Computed values

Q: What does r²SCAN give for ZrC [Fm-3m] (in tension along [111], other stresses relaxed) (remark: past the first instability in r2SCAN)?
A: The strain energy at 17.5% tensile strain is 447.8 meV per atom, the strain energy at 20% tensile strain is 569.1 meV per atom, the strain energy at 22.5% tensile strain is 699.2 meV per atom, the strain energy at 25% tensile strain is 836.3 meV per atom, the strain energy at 27.5% tensile strain is 978.8 meV per atom and the strain energy at 30% tensile strain is 1125.3 meV per atom.

Q: What does r²SCAN give for cubic gallium(III) nitride [F-43m, no. 216] (in shear on (111) along [11-2], other stresses relaxed)?
A: The strain energy at 21% shear strain is 98.5 meV per atom, the strain energy at 24.5% shear strain is 128.9 meV per atom, the strain energy at 28% shear strain is 162.0 meV per atom, the strain energy at 31.5% shear strain is 197.9 meV per atom, the strain energy at 35% shear strain is 236.1 meV per atom and the strain energy at 38.5% shear strain is 276.5 meV per atom.

Q: What does r²SCAN give for cubic cobalt disilicide [Fm-3m, no. 225] (fluorite-type structure, in shear on (110) along [1-10], other stresses relaxed) (remark: past the first instability in r2SCAN)?
A: The strain energy at 21% shear strain is 88.7 meV per atom, the strain energy at 24.5% shear strain is 120.6 meV per atom, the strain energy at 28% shear strain is 157.3 meV per atom, the strain energy at 31.5% shear strain is 200.9 meV per atom, the strain energy at 35% shear strain is 252.5 meV per atom and the strain energy at 38.5% shear strain is 311.5 meV per atom.

Task: estimate the r²SCAN result for Mo5Si3 [I4/mcm] (W5Si3-type structure, in tension along [100], other stresses relaxed).
Answer: strain energy at 1% tensile strain 1.6 meV per atom, strain energy at 2.5% tensile strain 9.2 meV per atom, strain energy at 5% tensile strain 33.9 meV per atom, strain energy at 7.5% tensile strain 69.6 meV per atom, strain energy at 10% tensile strain 112.9 meV per atom and strain energy at 12.5% tensile strain 160.4 meV per atom

Task: estimate the r²SCAN result for Al3Sc [Pm-3m] (L12 structure, in compression along [100], other stresses relaxed).
Answer: stored elastic energy at 0.8% strain in compression 0.7 meV per atom, stored elastic energy at 2% strain in compression 4.2 meV per atom, stored elastic energy at 4% strain in compression 16.9 meV per atom, stored elastic energy at 6% strain in compression 38.1 meV per atom, stored elastic energy at 8% strain in compression 67.4 meV per atom and stored elastic energy at 10% strain in compression 104.5 meV per atom

Task: estimate the r²SCAN result for orthorhombic nickel germanide [Pnma, no. 62] (MnP-type structure, axes b < a < c, in tension along [100], other stresses relaxed).
Answer: strain energy at 26.2% tensile strain 178.8 meV per atom and strain energy at 27.5% tensile strain 190.0 meV per atom

Q: What does r²SCAN give for trigonal Ni2Al3 [P-3m1, no. 164] (D513 structure, in tension along [10-10], other stresses relaxed)?
A: The strain energy at 1% tensile strain is 1.0 meV per atom, the strain energy at 2.5% tensile strain is 5.9 meV per atom, the strain energy at 5% tensile strain is 22.1 meV per atom, the strain energy at 7.5% tensile strain is 46.6 meV per atom, the strain energy at 10% tensile strain is 77.3 meV per atom and the strain energy at 12.5% tensile strain is 112.3 meV per atom.

Task: estimate the r²SCAN result for hexagonal germanium(IV) nitride [P6_3/m, no. 176] (β-Si3N4-type structure, in tension along [0001], other stresses relaxed).
Answer: strain energy at 1% tensile strain 1.5 meV per atom, strain energy at 2.5% tensile strain 9.0 meV per atom, strain energy at 5% tensile strain 34.4 meV per atom, strain energy at 7.5% tensile strain 73.0 meV per atom, strain energy at 10% tensile strain 122.1 meV per atom and strain energy at 12.5% tensile strain 179.2 meV per atom

Q: What does r²SCAN give for TiB2 [P6/mmm] (AlB2-type structure, in tension along [10-10], other stresses relaxed)?
A: The strain energy at 1% tensile strain is 1.7 meV per atom, the strain energy at 2.5% tensile strain is 10.4 meV per atom, the strain energy at 5% tensile strain is 39.3 meV per atom, the strain energy at 7.5% tensile strain is 83.8 meV per atom, the strain energy at 10% tensile strain is 140.4 meV per atom and the strain energy at 12.5% tensile strain is 205.2 meV per atom.

Q: What does r²SCAN give for ZrN [Fm-3m] (in hydrostatic tension) (remark: past the first instability in r2SCAN)?
A: The elastic strain energy per atom at an average linear strain of 20% is 1946.5 meV per atom.

Q: What does r²SCAN give for Rh [Fm-3m] (in compression along [110], other stresses relaxed)?
A: The stored elastic energy at 0.8% strain in compression is 1.2 meV per atom, the stored elastic energy at 2% strain in compression is 8.0 meV per atom, the stored elastic energy at 4% strain in compression is 34.4 meV per atom, the stored elastic energy at 6% strain in compression is 83.3 meV per atom, the stored elastic energy at 8% strain in compression is 158.4 meV per atom and the stored elastic energy at 10% strain in compression is 264.3 meV per atom.

Task: estimate the r²SCAN result for cubic BZO [Pm-3m, no. 221] (cubic perovskite structure, in tension along [111], other stresses relaxed).
Answer: strain energy at 1% tensile strain 1.1 meV per atom, strain energy at 2.5% tensile strain 6.4 meV per atom and strain energy at 5% tensile strain 25.0 meV per atom